1. LiScNiSi (F-43m): B3LYP calculated bandgap 1.43 eV
2. ScCrFe2C (P4/mmm): LDA net magnetic moment μ 0.41 μB per atom
3. CdK2Cl2Br2 (No. 139): vdW-DF-cx conduction-band effective mass 0.48 mₑ
4. NiCr8 (No. 139): r2SCAN+rVV10 volume 11.2 Å3/atom
5. SbIn3Te6 (No. 11): r²SCAN conduction-band effective mass 0.29 mₑ
6. Y3Os2Au (P4/mmm): PBEsol (remark: without LO-TO splitting) highest Γ-point phonon frequency 222 cm^-1
7. Cr2Ta4C3 (No. 156): HSE06 formation energy per atom -0.22 eV atom⁻¹
8. TiRhCoPb (R3m), on the lattice of TiRhCoSn: r²SCAN largest atomic spin magnetic moment 1.582 μ_B
9. Cu2Al3 (I4/mmm): r²SCAN volume 13.8 Å3/atom
10. Cu6Ni (No. 12): SevenNet-l3i5 (machine-learned potential) volume 11.6 Å3/atom
11. Sn2ZnSr (No. 63): PBEsol DOS within ~0.2 eV of EF 0.272 states/eV per atom
12. WSrF6 (No. 12): PET-MAD-S 1.6 (machine-learned potential) (remark: doubtful: it relaxed to a cell whose proportions differ from the given one's by over 8%) Hill shear modulus 23.69 GPa, Young's modulus (Voigt–Reuss–Hill average) 62.42 GPa, ΔE relative to P312 -21.28 meV/atom, Hill-averaged Poisson ratio 0.318, vL (polycrystal) 3.952 km s⁻¹, aggregate shear-wave velocity VS 2.043 km s⁻¹
13. SnAg6SO8 (No. 141), +2% (110) biaxial strain, out-of-plane dimension fixed: HSE06 calculated smallest valence-to-conduction band gap at the same k-point 0.582 eV
14. HoSCl (No. 59): LDA largest atomic spin magnetic moment 3.967 μ_B
15. HgTe (No. 194), at p = 0.5 GPa: optPBE-vdW DOS within ~0.2 eV of EF 0.639 states/eV per atom
16. In2O3 (No. 36), -3% (001) biaxial strain: r2SCAN+rVV10 conduction-band effective mass 0.29 mₑ; vs measured: unstrained In2O3 (cubic, Ia-3): electron mass 0.3 m_e